Crystal, Case, Method, Remark, Result
amorphous In-Ga oxide (In:Ga = 1:2), "O atom (bonded to 1 In and 2 Ga at 1.81 to 2.08 Å), defect-free, quenched sample 8", LAK on r2SCAN geometries, such values missed their lab check; a learned potential made the glass, ¹⁷O quadrupolar coupling constant C_Q 4.30 MHz
amorphous In-Ga-Zn oxide (In:Ga:Zn = 1:4:1), "O atom (bonded to 1 In and 2 Ga; 2.62 Å from the defect) at interstitial H (charge +1; as a hydroxyl; nearest metals Ga at 2.5 Å, Ga at 2.5 Å, Ga at 2.8 Å, Ga at 2.8 Å and In at 3.0 Å)", r2SCAN, such values missed their lab check; a learned potential made the glass, ¹⁷O quadrupolar coupling constant C_Q 5.36 MHz; asymmetry η_Q of the quadrupole coupling tensor 0.64
amorphous In-Zn oxide (In:Zn = 1:5), "O atom (bonded to 4 Zn; 3.02 Å from the defect) at two interstitial H from a split H2 (charge 0; as one H on metal and a hydroxyl; the metals nearest to either H are Zn at 1.7 Å, Zn at 1.7 Å, Zn at 2.3 Å, Zn at 2.4 Å and Zn at 2.6 Å)", LAK on r2SCAN geometries, such values missed their lab check; a learned potential made the glass, ¹⁷O quadrupolar coupling constant C_Q 2.79 MHz
amorphous In-Zn oxide (In:Zn = 1:2), "O atom (bonded to 2 In and 2 Zn; 2.64 Å from the defect) at interstitial H (charge -1; as H on metal; nearest metals In at 1.8 Å, Zn at 1.9 Å, Zn at 2.1 Å, In at 2.9 Å and In at 2.9 Å)", HSE06 on r2SCAN geometries, such values missed their lab check; a learned potential made the glass; usually not the lowest form at this charge, ¹⁷O quadrupolar coupling constant C_Q -3.08 MHz
amorphous-phase InGaZnO4, "O atom (bonded to 1 In, 1 Ga and 1 Zn; 1.76 Å from the defect) at interstitial H (charge +1; as a hydroxyl; nearest metals Ga at 2.3 Å, In at 2.5 Å, Zn at 2.5 Å, In at 2.8 Å and In at 3.4 Å)", r2SCAN, such values missed their lab check; a learned potential made the glass; includes a lasting rearrangement of the glass, ¹⁷O quadrupolar coupling constant C_Q 3.90 MHz; asymmetry η_Q of the quadrupole coupling tensor 0.68
a-GaZnO (Ga:Zn = 2:1), "O atom (bonded to 2 Ga and 1 Zn at 1.82 to 2.04 Å), quenched structure 7, no defects", r2SCAN with semicore states, such values missed their lab check; a learned potential made the glass, ¹⁷O quadrupolar coupling constant C_Q 6.74 MHz
a-GaZnO (Ga:Zn = 1:5), "O atom (bonded to 2 Ga and 1 Zn; 3.49 Å from the defect) at interstitial H (charge -1; as H on metal; nearest metals Zn at 1.5 Å, Zn at 2.0 Å, Zn at 2.7 Å, Zn at 2.8 Å and Zn at 3.0 Å)", HSE06 on r2SCAN geometries, such values missed their lab check; a learned potential made the glass; usually not the lowest form at this charge, ¹⁷O quadrupolar coupling constant C_Q 5.15 MHz
amorphous In-Ga oxide (In:Ga = 3:1), "O atom (bonded to 4 In; 3.90 Å from the defect) at interstitial H (charge -1; as a hydroxyl; nearest metals In at 2.5 Å, In at 2.5 Å, In at 2.6 Å, In at 2.8 Å and In at 3.2 Å)", r2SCAN, "such values missed their lab check; a learned potential made the glass; metals trap two of the electrons, and in HSE06 such forms are almost never as stable as charge +1; includes a lasting rearrangement of the glass", ¹⁷O quadrupolar coupling constant C_Q 2.06 MHz; asymmetry η_Q of the quadrupole coupling tensor 0.73
a-InZnO (In:Zn = 1:1), "O atom (bonded to 3 In and 1 Zn at 1.89 to 2.23 Å), quenched structure 5, no defects", r2SCAN with semicore states, such values missed their lab check; a learned potential made the glass, ¹⁷O quadrupolar coupling constant C_Q -2.26 MHz
"amorphous mixed oxide of indium, gallium and zinc in the atomic proportions 1:1:4", "O atom (bonded to 1 Ga and 2 Zn; to 1 Ga and 3 Zn without the defect; 2.63 Å from the defect) at interstitial H (charge -1; as a hydroxyl; nearest metals Ga at 2.4 Å, Ga at 2.6 Å, Ga at 2.6 Å, Zn at 2.7 Å and Zn at 2.8 Å)", r2SCAN, "such values missed their lab check; a learned potential made the glass; it may ionize in a larger cell; metals trap two of the electrons, and in HSE06 such forms are almost never as stable as charge +1; includes a lasting rearrangement of the glass", ¹⁷O quadrupolar coupling constant C_Q 3.82 MHz; asymmetry η_Q of the quadrupole coupling tensor 0.33
"amorphous mixed oxide of indium, gallium and zinc in the atomic proportions 2:3:1", "O atom (bonded to 1 In and 2 Ga; 2.79 Å from the defect) at an O vacancy with one H 2.1 Å away (charge -1; as H on metal; the missing O was bonded to 1 In and 2 Ga; the metals nearest to the vacant site are Ga at 1.6 Å, Ga at 1.6 Å, In at 2.3 Å, Ga at 3.5 Å and Ga at 3.8 Å)", r2SCAN, "such values missed their lab check; a learned potential made the glass; metals trap two of the electrons, and in HSE06 such forms are almost never as stable as charge +1", ¹⁷O quadrupolar coupling constant C_Q 5.22 MHz; asymmetry η_Q of the quadrupole coupling tensor 0.50
a-InGaO (In:Ga = 2:1), "O atom (bonded to 1 In and 2 Ga; 3.38 Å from the defect) at an O vacancy (charge +2; the missing O was bonded to 3 In and 1 Ga; nearest metals In at 2.4 Å, Ga at 2.5 Å, In at 2.5 Å, In at 2.6 Å and Ga at 3.3 Å)", LAK on r2SCAN geometries, such values missed their lab check; a learned potential made the glass; includes a lasting rearrangement of the glass, ¹⁷O quadrupolar coupling constant C_Q 5.66 MHz
"amorphous mixed oxide of indium, gallium and zinc in the atomic proportions 2:1:3", "O atom (bonded to 2 In, 1 Ga and 1 Zn; 3.31 Å from the defect) at an O vacancy (charge +2; the missing O was bonded to 1 Ga and 2 Zn; nearest metals Zn at 2.0 Å, Ga at 2.4 Å, Zn at 2.7 Å, Zn at 2.8 Å and Ga at 3.3 Å)", HSE06 on r2SCAN geometries, such values missed their lab check; a learned potential made the glass; includes a lasting rearrangement of the glass, ¹⁷O quadrupolar coupling constant C_Q 3.09 MHz
amorphous In-Ga-Zn oxide (In:Ga:Zn = 1:2:1), "O atom (bonded to 2 In and 1 Ga; 3.03 Å from the defect) at interstitial H (charge -1; as H on metal; nearest metals Ga at 1.6 Å, In at 2.1 Å, Zn at 2.9 Å, Zn at 3.4 Å and Zn at 3.4 Å)", HSE06 on r2SCAN geometries, such values missed their lab check; a learned potential made the glass; usually not the lowest form at this charge; includes a lasting rearrangement of the glass, ¹⁷O quadrupolar coupling constant C_Q 6.48 MHz
a-InZnO (In:Zn = 5:1), "O atom (bonded to 3 In and 1 Zn at 2.02 to 2.29 Å), quenched structure 4, no defects", r2SCAN with semicore states, such values missed their lab check; a learned potential made the glass, ¹⁷O quadrupolar coupling constant C_Q 0.90 MHz
a-InZnO (In:Zn = 2:1), "O atom (bonded to 4 Zn; 3.34 Å from the defect) at an O vacancy (charge +2; the missing O was bonded to 3 In and 1 Zn; nearest metals Zn at 2.1 Å, In at 2.4 Å, In at 2.5 Å, In at 3.0 Å and Zn at 3.7 Å)", LAK on r2SCAN geometries, such values missed their lab check; a learned potential made the glass; includes a lasting rearrangement of the glass, ¹⁷O quadrupolar coupling constant C_Q 1.74 MHz
amorphous In-Ga-Zn oxide (In:Ga:Zn = 3:1:1), "O atom (bonded to 2 In and 1 Ga at 1.91 to 2.15 Å), defect-free, quenched sample 5", r2SCAN with semicore states, such values missed their lab check; a learned potential made the glass, ¹⁷O quadrupolar coupling constant C_Q 5.52 MHz
amorphous In-Ga-Zn oxide (In:Ga:Zn = 2:1:2), "O atom (bonded to 2 In, 1 Ga and 1 Zn; 3.35 Å from the defect) at an O vacancy holding two H (charge +2; as one H on metal and a hydroxyl; the missing O was bonded to 3 In and 1 Zn; nearest metals Zn at 1.9 Å, In at 2.1 Å, In at 2.2 Å, Ga at 3.7 Å and In at 3.8 Å)", HSE06 on r2SCAN geometries, such values missed their lab check; a learned potential made the glass, ¹⁷O quadrupolar coupling constant C_Q -3.90 MHz
amorphous Ga2O3, "O atom (bonded to 3 Ga; 3.13 Å from the defect) at an O vacancy holding two H (charge 0; as two H on metals; the missing O was bonded to 3 Ga; nearest metals Ga at 1.6 Å, Ga at 2.0 Å, Ga at 2.1 Å, Ga at 3.0 Å and Ga at 3.6 Å)", LAK on r2SCAN geometries, such values missed their lab check; a learned potential made the glass, ¹⁷O quadrupolar coupling constant C_Q 4.76 MHz
"amorphous mixed oxide of indium, gallium and zinc in the atomic proportions 10:1:1", "O atom (bonded to 4 In; 3.42 Å from the defect) at interstitial H (charge -1; as a hydroxyl; nearest metals In at 2.6 Å, In at 2.6 Å, In at 2.7 Å, In at 2.8 Å and In at 3.1 Å)", r2SCAN, "such values missed their lab check; a learned potential made the glass; it may ionize in a larger cell; metals trap two of the electrons, and in HSE06 such forms are almost never as stable as charge +1", ¹⁷O quadrupolar coupling constant C_Q -2.08 MHz; asymmetry η_Q of the quadrupole coupling tensor 0.61
a-InZnO (In:Zn = 1:3), "O atom (bonded to 2 In and 2 Zn; 3.59 Å from the defect) at an O vacancy (charge +2; the missing O was bonded to 1 In and 4 Zn; nearest metals Zn at 2.0 Å, Zn at 2.1 Å, Zn at 2.3 Å, In at 2.4 Å and Zn at 3.0 Å)", HSE06 on r2SCAN geometries, "such values missed their lab check; a learned potential made the glass; includes a lasting rearrangement of the glass; the sign means little, as η is near 1", ¹⁷O quadrupolar coupling constant C_Q 1.16 MHz
"amorphous mixed oxide of indium, gallium and zinc in the atomic proportions 1:1:2", "O atom (bonded to 1 In, 1 Ga and 2 Zn; 2.82 Å from the defect) at an O vacancy holding two H (charge +2; as one H on metal and a hydroxyl; the missing O was bonded to 2 In and 2 Zn; nearest metals Zn at 1.9 Å, In at 2.2 Å, In at 2.5 Å, Zn at 2.6 Å and Ga at 3.3 Å)", r2SCAN, "such values missed their lab check; a learned potential made the glass; the sign means little, as η is near 1", ¹⁷O quadrupolar coupling constant C_Q -1.61 MHz; asymmetry η_Q of the quadrupole coupling tensor 0.99
amorphous In-Ga-Zn oxide (In:Ga:Zn = 5:1:3), "O atom (bonded to 1 In and 2 Zn; 1.89 Å from the defect) at an O vacancy holding two H (charge +2; as one H on metal and a hydroxyl; the missing O was bonded to 2 In, 1 Ga and 1 Zn; nearest metals In at 2.2 Å, Zn at 2.2 Å, In at 2.3 Å, Ga at 2.3 Å and In at 3.4 Å)", LAK on r2SCAN geometries, such values missed their lab check; a learned potential made the glass, ¹⁷O quadrupolar coupling constant C_Q 4.24 MHz
a-InGaO (In:Ga = 1:1), "O atom (bonded to 1 In and 3 Ga; 2.54 Å from the defect) at an O vacancy with one H 3.2 Å away (charge -1; as H on metal; the missing O was bonded to 3 In and 1 Ga; the metals nearest to the vacant site are Ga at 1.7 Å, In at 1.8 Å, In at 2.5 Å, Ga at 3.6 Å and Ga at 3.7 Å)", r2SCAN, "such values missed their lab check; a learned potential made the glass; metals trap two of the electrons, and in HSE06 such forms are almost never as stable as charge +1", ¹⁷O quadrupolar coupling constant C_Q -3.44 MHz; asymmetry η_Q of the quadrupole coupling tensor 0.37
"amorphous mixed oxide of indium, gallium and zinc in the atomic proportions 1:3:6", "O atom (bonded to 1 In and 3 Zn; 3.79 Å from the defect) at interstitial H (charge -1; as H on metal; nearest metals Zn at 1.6 Å, Zn at 1.8 Å, Zn at 2.6 Å, Ga at 2.9 Å and Ga at 3.4 Å)", LAK on r2SCAN geometries, such values missed their lab check; a learned potential made the glass; usually not the lowest form at this charge; includes a lasting rearrangement of the glass, ¹⁷O quadrupolar coupling constant C_Q -2.70 MHz
a-GaZnO (Ga:Zn = 1:1), "O atom (bonded to 2 Ga; to 2 Ga and 1 Zn without the defect; 3.23 Å from the defect) at an O vacancy (charge +2; the missing O was bonded to 2 Ga and 1 Zn; nearest metals Zn at 2.0 Å, Ga at 2.2 Å, Ga at 2.9 Å, Zn at 3.3 Å and Ga at 3.5 Å)", HSE06 on r2SCAN geometries, "such values missed their lab check; a learned potential made the glass; the sign means little, as η is near 1", ¹⁷O quadrupolar coupling constant C_Q 4.37 MHz
a-GaZnO (Ga:Zn = 1:2), "O atom (bonded to 4 Zn; 3.28 Å from the defect) at an O vacancy holding one H (charge +1; as H on metal; the missing O was bonded to 1 Ga and 2 Zn; nearest metals Ga at 1.8 Å, Zn at 1.9 Å, Zn at 2.4 Å, Zn at 3.3 Å and Zn at 3.4 Å)", LAK on r2SCAN geometries, such values missed their lab check; a learned potential made the glass, ¹⁷O quadrupolar coupling constant C_Q 2.35 MHz
"amorphous mixed oxide of indium, gallium and zinc in the atomic proportions 5:1:6", "O atom (bonded to 4 Zn; 2.85 Å from the defect) at two interstitial H from a split H2 (charge 0; as one H on metal and a hydroxyl; the metals nearest to either H are Zn at 1.7 Å, Zn at 1.8 Å, In at 2.7 Å, Zn at 2.7 Å and Zn at 2.7 Å)", HSE06 on r2SCAN geometries, such values missed their lab check; a learned potential made the glass, ¹⁷O quadrupolar coupling constant C_Q 1.98 MHz
a-GaZnO (Ga:Zn = 5:1), "O atom (bonded to 2 Ga and 1 Zn; 2.84 Å from the defect) at an O vacancy (charge +2; the missing O was bonded to 2 Ga and 1 Zn; nearest metals Zn at 2.2 Å, Ga at 2.4 Å, Ga at 2.9 Å, Zn at 3.3 Å and Ga at 3.3 Å)", r2SCAN, such values missed their lab check; a learned potential made the glass; includes a lasting rearrangement of the glass, ¹⁷O quadrupolar coupling constant C_Q 6.39 MHz; asymmetry η_Q of the quadrupole coupling tensor 0.23
amorphous-phase In2O3, "O atom (bonded to 4 In; 3.26 Å from the defect) at an O vacancy (charge +2; the missing O was bonded to 3 In; nearest metals In at 2.3 Å, In at 2.3 Å, In at 2.6 Å, In at 3.0 Å and In at 3.5 Å)", LAK on r2SCAN geometries, such values missed their lab check; a learned potential made the glass; includes a lasting rearrangement of the glass, ¹⁷O quadrupolar coupling constant C_Q 2.68 MHz
"amorphous mixed oxide of indium, gallium and zinc in the atomic proportions 4:1:1", "O atom (bonded to 3 In and 1 Ga; 2.84 Å from the defect) at interstitial H (charge -1; as H on metal; nearest metals Zn at 1.8 Å, In at 1.8 Å, Zn at 3.2 Å, Ga at 3.4 Å and Ga at 3.7 Å)", r2SCAN, "such values missed their lab check; a learned potential made the glass; usually not the lowest form at this charge; includes a lasting rearrangement of the glass; the sign means little, as η is near 1", ¹⁷O quadrupolar coupling constant C_Q -2.81 MHz; asymmetry η_Q of the quadrupole coupling tensor 0.97
"amorphous mixed oxide of indium, gallium and zinc in the atomic proportions 3:2:1", "O atom (bonded to 2 Ga and 1 Zn; 3.00 Å from the defect) at an O vacancy (charge 0; the missing O was bonded to 1 In, 1 Ga and 2 Zn; nearest metals In at 1.7 Å, Zn at 1.9 Å, Zn at 2.2 Å, Ga at 2.6 Å and In at 3.6 Å)", LAK on r2SCAN geometries, such values missed their lab check; a learned potential made the glass; includes a lasting rearrangement of the glass, ¹⁷O quadrupolar coupling constant C_Q 5.55 MHz